Computed values

Q: What does r2SCAN give for P substituting for Ni at the Σ3 (111)[1-10] symmetric tilt grain boundary in CsCl-type NiAl (substituting for Ni 1.2 Å from the boundary plane, one solute atom per 0.57 nm²) (remark: not checked against measurements)?
A: The segregation energy E_seg (zero: solute substituting in bulk NiAl, negative: bound) is -1.48 eV.